Task: estimate the DFT-r2SCAN result for AlGa3Sc6 (P2_1/m).
Answer: net magnetic moment μ 0.00 μ_B/atom